| Formula | Symmetry | Case | Functional | Result |
|---|---|---|---|---|
| ScTeCl | - | ultrathin sheet | HSE06 | calculated VBM–CBM gap 2.97 eV |
| Ba2TiSi2O8 | P4bm | - | PBE+U | calculated lowest direct band-gap energy E_dir 4.400 eV |